First-principles data

A lead-on-titanium substitution (PbTi) (14-fold site) in Ti4GeN2 [No. 63] (1 in 24) was studied in HSE, where its electronic density of states near the Fermi level (within about 0.4 eV) equals 0.363 states/eV per atom.
Within r2SCAN+rVV10, the (10-10) surface plane of dimagnesium silicide [No. 189] (18.2 Å film) (remark: doubtful: it includes the strain energy of another functional's geometry) is found to have a γ_surf of 1.04 J/m^2.
Within LAK, a neutral indium-on-arsenic antisite defect (InAs) (next to 1 Al and 3 In) in InAlAsSb [No. 156] (32-atom cell) is found to have a calculated energy gap between occupied and unoccupied states of 0.000 eV.
The (010) surface plane of TaNbCo2 [No. 11] (7.8 Å film) was studied in vdW-DF2 (remark: doubtful: it includes the strain energy of another functional's geometry), where its γ_surf equals 2.28 J/m^2.
The (10-10) surface of Y3PtIn5 [P-62m] (19.2 Å film) was studied in HSEsol, where its electron work function equals 3.78 eV.
Within r²SCAN, the (100) surface plane of FeGaAl [No. 107] (12.1 Å film) is found to have an electron work function of 4.16 eV.
Within optPBE-vdW, the (100) surface plane of Co7Ga3 [No. 12] (11.3 Å film) (remark: doubtful: it includes the strain energy of another functional's geometry) is found to have a γ_surf of 1.83 J/m^2.
Within HSE, a hafnium-on-niobium substitution (HfNb) in TiNbAl2 [No. 123] (1 in 8) is found to have an electronic density of states near the Fermi level (within about 0.4 eV) of 0.446 states/eV per atom.